Calculated properties

Compound & Case & Method & Remark & Result \\
\hline
F-covered amorphous SiO$_2$ (4.1 F atoms/nm²) & ligand transfer F* + Zn(CH3)2 → CH3* + ZnF(CH3), which hands CH3 to a top Si atom (originally bonded to 3 O and 1 F), in-plane supercell area: 1.45 nm2 & RPBE//r²SCAN+rVV10 & r2SCAN+rVV10 missed its lab check on barriers; one patch of a glass that a learned potential made; the surface is metastable, as it has a lower form & activation barrier relative to the adsorbed state 1.44 eV; transition-state energy relative to the separated reactants 1.76 eV; E$_{TS}$ − E$_{products}$(ads) 1.44 eV; overall barrier including desorption (largest rise from any state to a later one) 1.76 eV \\
Si(110) surface with each topmost Si atom bonded to one H atom & etch step (*Si)SiF3 + HF(g) + NH3(g) → *SiH + NH3(g) + SiF4(g) (HF breaking the last Si-Si back bond, with NH3 as the proton's relay; once the site has reacted with 2 HF), lateral cell size: 1.25 nm² & RPBE//r²SCAN+rVV10 & r2SCAN+rVV10 missed its lab check on barriers & activation barrier relative to the adsorbed reactants 0.75 eV \\